{"formula": "CoPd3", "sg": "Pm-3m", "xc": "PBE", "volume [Å³ per atom]": 14}
{"formula": "GaAlS3", "sg": "R3c", "xc": "PET-OMat-S (machine-learned potential)", "volume [Å³ per atom]": 18}